Within r2SCAN+rVV10, C₆H₁₀CdN₄O₈S₂ (P2₁/c, no. 14) is found to have a calculated direct gap Eg^dir of 5.00 eV.
TlSrUCl6 (P-31c) was studied in HSE06, where its calculated direct gap Eg^dir equals 3.11 eV.
Within r2SCAN+rVV10, the calcium lead tin telluride Ca₂PbSnTe₄ (P4/mmm, no. 123) is found to have a calculated direct gap Eg^dir of 0.61 eV and a calculated Eg (with SOC) of 0.08 eV.
LaAgTe2 (P21/c) was studied in r2SCAN+rVV10, where its calculated direct gap Eg^dir equals 0.97 eV and its calculated Eg (with SOC) equals 0.79 eV.